crystal & space group & functional & compression modulus [GPa] \\
\hline
YAsS & Pnma & DFT-r2SCAN & 88 \\